Formula  Space group  Case  Functional  Remark  Result
hexagonal La2O3  P-3m1  Zr on La's site next to a vacancy of O, charge 0, spin 1/2, on the O site with 4 La at a mean 2.39 Å, about Cs symmetry, nucleus: La with 7 O at 2.37 to 2.88 Å, 3.62 Å from the atom with the most spin, mean of 2 alike  DD-PBE0 on HSE06 geometries  hardly checked against measurements for such a metal; this charge is never the stable one; the orbital term is left out, and may be large; the isotropic part lacks core polarization  isotropic part of the ¹³⁹La hyperfine tensor -14.1 MHz; ¹³⁹La dipolar hyperfine term A_dip (A∥ = A_iso + 2A_dip) 2.46 MHz
Si3N4 on the polar faces of GaN  -  N dangling bond (backed by two Si) (charge -1; 3.2 Å into the amorphous Si3N4 from the interface at the Ga face (0001) of GaN; nearest its centre are N at 0.0 Å, Si at 1.7 Å and Si at 1.7 Å) in a stack  PBEsol on HSE06 geometries  atoms' shifts narrowly missed their lab check; one small model of the interface; the defect has rebonded away from its first site  defect-induced initial-state N 1s core-level shift for one atom 0.0 Å from the defect center -0.55 eV; mean initial-state Si 2p core-level shift (CLS) in binding energy due to the defect for 2 atoms at 1.7 Å from its centre -0.41 eV; defect-induced initial-state Si 2p core-level shift for one atom 1.8 Å from the defect center -0.77 eV; mean initial-state N 1s core-level shift (CLS) in binding energy due to the defect for 2 atoms at 2.4 Å from its centre -0.66 eV; defect-induced initial-state N 1s core-level shift for one atom 2.8 Å from the defect center -0.32 eV; defect-induced ΔEB(N 1s) (initial state, one atom 2.9 Å from the defect center, lower of 2 distinct values there) -0.41 eV
amorphous In-Zn-O with In:Zn = 5:1  -  H atom (of a hydroxyl; nearest O at 0.970 and 2.03 Å; its O has In at 2.26 Å (which has 6 O), In at 2.38 Å (6 O), In at 2.46 Å (6 O)) at interstitial H (charge -1; as a hydroxyl; nearest metals In at 2.5 Å, In at 2.5 Å, In at 2.6 Å, In at 2.9 Å and In at 2.9 Å)  LAK on r²SCAN geometries  such values missed their lab check, which had only other elements; a learned potential made the glass; the structure isn't a minimum in HSE06; it may ionize in a larger cell; metals trap two of the electrons, and in HSE06 such forms are almost never as stable as charge +1; includes a lasting rearrangement of the glass  ²H quadrupole coupling constant C_Q 0.276 MHz; η (EFG) 0.03
Hf1 O4 Zr1  Cmmm, #65  Pd on the Zr site  hybrid DFT (HSE06)  less sure for a partly filled d or f shell; the host's gap may be too narrow  (2-/3-) CTL above the VBM 4.18 eV; (2-/3-) CTL below the CBM 1.18 eV; (3-/4-) CTL above the VBM 4.60 eV; (3-/4-) CTL below the CBM 0.75 eV
4H-SiC  P63mc, #186  vanadium on the Si site complexed with B on the Si site, 4H polytype, charge -1, spin 1/2, on the hexagonal site of Si and the quasi-cubic site of Si, about C1 symmetry, nucleus: C with 3 Si at 1.87 to 1.88 Å and 1 V at 2.02 Å, 2.02 Å from the atom with the most spin  DD-PBE0 on HSE06 geometries  -  ¹³C Fermi contact term a -17.8 MHz; axial component b of the carbon-13 hyperfine tensor (A∥ = a + 2b) 0.80 MHz; net spin within the atom's Voronoi cell -0.006 electrons
F2 adsorbed on hydroxylated β-Ga2O3(010), with 5.8 terminal OH and 5.8 bridging OH per nm²  -  coverage 0.73 per nm², intact  rev-vdW-DF2//r²SCAN+rVV10  not checked against measurements; partly dissociated, with a bond stretched by over 18%; at best metastable, as a reacted form is lower in r2SCAN+rVV10  adsorption energy (negative if bound) -0.68 eV
Mn adatom on Pt(100)  -  -  transition-state theory on r²SCAN+rVV10  this method missed its lab check on barriers  single-path hopping rate in the most favourable direction at 25 °C 0.0024 s⁻¹; single-path hopping rate in the most favourable direction at 100 °C 2.7 s⁻¹; single-path hopping rate in the most favourable direction at 250 °C 8300 s⁻¹; single-path hopping rate in the most favourable direction at 400 °C 710000 s⁻¹
bare GaAs(110) following fluorine adsorption, 11.8 × 10¹⁴ cm⁻² F added  -  reaction HF(g) → F(surface) + 1/2 H2(g), periodic surface cell, 1.35 nm² in area  RPBE//r²SCAN+rVV10  r2SCAN+rVV10 missed its lab check on metals; a rebuilt layer, which a real surface needn't reach  mean reaction energy between zero coverage and this coverage -0.34 eV
surface-fluorinated α-Al2O3(0001), 15.3 F nm⁻²  -  ligand transfer F* + SiBr4 → Br* + SiFBr3, which hands Br to a top Al atom (originally bonded to 3 O and 3 F), periodic surface cell, 1.37 nm² in area  ωB97M-V//r²SCAN+rVV10  not checked against measurements; a surface atom is also pulled from its site  reaction energy to the adsorbed products, referenced to the separated reactants, excluding desorption 1.76 eV
diamond (C)  -  substitutional Si atom complexed with a substitutional S atom, charge -1, spin 1/2, about Cs symmetry, nucleus: C with 4 C at 1.53 to 1.55 Å, 2.36 Å from the atom with the most spin, mean of 2 alike  r²SCAN on HSE06 geometries  in a test radical the isotropic part was over 25% off the all-electron value  ¹³C Fermi contact term a 27.1 MHz; axial component b of the carbon-13 hyperfine tensor (A∥ = a + 2b) 1.20 MHz
amorphous 1:3:6 indium-gallium-zinc oxide  -  Zn atom (bonded to 3 O at 1.84 to 1.93 Å), non-defective cell, melt-quench realization 8  DFT (r2SCAN)  such values missed their lab check; a learned potential made the glass  ⁶⁷Zn quadrupolar coupling constant C_Q 52.4 MHz; η (EFG) 0.31
wurtzite AlN  -  Li on the Al site complexed with Be on the Al site, charge -1, spin 1, about C1 symmetry, nucleus: Al with 4 N at 1.87 to 1.91 Å, 4.64 Å from the atom with the most spin  hybrid DFT (HSE06)  the isotropic part lacks core polarization  isotropic hyperfine parameter a for ²⁷Al -13.3 MHz; axial part b of the aluminum-27 hyperfine interaction (A∥ = A_iso + 2b) 0.51 MHz
monolayer MoS2, after adsorbing 8.6 Cl per nm²  -  removal of one surface atom as SCl(g), 1.40 nm² cell  HSE06//r²SCAN+rVV10  not checked against measurements; a rebuilt layer, which a real surface needn't reach; an upper bound; its electronic state is in doubt  removal energy at the easiest site found, with any ligands taken from the surface 2.86 eV
AlCpCl2 adsorbed on Al-terminated Ni2Al3(10-11)  -  -  RPBE//rev-vdW-DF2  the same calculation in rev-vdW-DF2 missed its lab check  adsorption energy E_ads (negative = bound) -1.46 eV; energy of formation from Al(s), CH4(g), HCl(g) and H2(g) 2.97 eV
amorphous 4:1:1 indium-gallium-zinc oxide  -  O atom (neighbours In at 2.13 Å (which has 6 O), In at 2.27 Å (6 O), In at 2.28 Å (6 O), In at 2.35 Å (6 O)), defect-free, melt-quenched sample 5, broadened by 1 eV, energy scale aligned to the experimental peak of ZnO  r²SCAN with a full core hole  such values missed their lab check; a learned potential made the glass  O K-edge absorption onset at a cross section of 0.25 Mb 531.31 eV; normalized first moment of the O K-edge XAS spectrum over 528–548 eV 537.86 eV; X-ray absorption peak energy Ep (O K edge, 1st of 2 peaks) 532.9 eV; O K-edge absorption peak energy (2nd of 2 peaks) 539.2 eV
Bi diffusion along the coincidence interface of Rh(111) with O-terminated α-quartz SiO2(0001)  -  matched at 13:4 surface cells, rotated by 13.9°, SiO2 strained by -1.5% and -1.5%  DFT (PBEsol)  the same calculation in r2SCAN missed its lab check; an idealized interface  Bi–V pair migration energy along [-101] (Rh sites) 2.84 eV; Bi–V pair migration energy along [1-21] (Rh sites) 2.84 eV
O-vacancy defect near the interface between GeO2 and Ge(001)  -  0.6 Å into the amorphous GeO2 from interface 1, total charge 0, reaction: among the atoms of Ge-Ge + NH3, a step that breaks N-H and forms Ge-H  hybrid DFT (HSE06)  one path at one site in one model; a more direct path may be much lower; an end point may not be fully relaxed; not checked against measurements  energy of the transition state with respect to the neutral site plus free NH3 0.06 eV
O2 Si1  P41212, #92  cleavage on the (101) plane, α-cristobalite structure, cut between atomic planes 0.43 Å apart, with O outermost on both sides  DFT (r2SCAN)  -  energy per unit area to pull the two half-crystals rigidly apart by 1.4 Å 3.969 J/m²; energy per unit area to pull the two half-crystals rigidly apart by 1.9 Å 4.427 J/m²; energy per unit area to pull the two half-crystals rigidly apart by 2.6 Å 4.616 J/m²; energy per unit area to pull the two half-crystals rigidly apart by 3.6 Å 4.679 J/m²; unrelaxed W_sep at large separation 4.694 J/m²
wurtzite GaN with Lu on 33.3% of the cation sites  -  (0001) film at +2% biaxial strain, one quasi-random Ga32Lu16N48 cell  DFT (r2SCAN)  not checked against measurements  square of the thickness-mode electromechanical coupling factor kt 16.4 %
adsorbate-free Ir(111)  -  Hf atom (bonded to 3 N and C, and to 2 Ir of the surface) of intact adsorbed HfCp(NMe2)3, adsorption density 0.98 nm⁻²  PBEsol ΔSCF on r²SCAN+rVV10 geometries  its lab check passed, but had no case like this; partly dissociated, with a bond stretched by over 18%; its calibration, in a metal, may not carry over; less sure for a transition metal in a compound  Hf 4f7/2 core-level binding energy (CLBE, Fermi-level reference, aligned to one measured peak) 14.99 eV
antiparallel bilayer of CdI2-type ZnCl2 on PtS2 in AbC CbA stacking  -  site order bottom to top, uppercase = anion, coherently strained layers  optB86b-vdW  not checked against measurements  relative stacking energy (AbC AcB set to zero) 60.16 meV per unit cell; perpendicular distance between facing atomic planes of neighbouring layers 3.626 angstrom; electrostatic potential jump from the vacuum below to the vacuum above 84.7 mV
amorphous In-Ga-O with In:Ga = 3:1  -  In atom (bonded to 5 O and 1 H; to 5 O without the defect; 2.01 Å from the defect) at interstitial H (charge -1; as H on metal; nearest metals In at 1.7 Å, In at 2.0 Å, In at 3.0 Å, In at 3.3 Å and In at 3.4 Å)  HSE06 on r²SCAN geometries  such values missed their lab check, which had only other elements; a learned potential made the glass; usually not the lowest form at this charge  ¹¹⁵In C_Q 140 MHz
C1 Hf1  Fm-3m, #225  Zr diffusing by the vacancy mechanism, substitutional on the Hf site, paired with V_Hf  RPBE on r²SCAN geometries  not checked against measurements  binding energy of the solute–vacancy pair (positive values mean binding) 0.05 eV
Mn at the [001] Σ13 (510) symmetric tilt grain boundary in bcc Mo  -  one solute per 0.76 nm² of boundary area  DFT (r2SCAN)  this method missed its lab check  min E_seg vs. substitutional solute in bulk Mo (E_seg < 0: segregation favored) -0.41 eV